| Crystal | Space group | Case | Functional | Result |
|---|---|---|---|---|
| lithium niobium nitride (LiNbN2) | P2_1/m | start: r²SCAN | G0W0 from r2SCAN | G0W0-corrected r2SCAN minimum direct band gap 2.23 eV; energy difference between the lowest direct and fundamental quasiparticle gaps (G₀W₀, r²SCAN starting point) 0.20 eV |
| tantalum nickel silicide (Ta2NiSi2) | P4/mbm | - | DFT (r2SCAN) | E_form -0.46 eV per atom |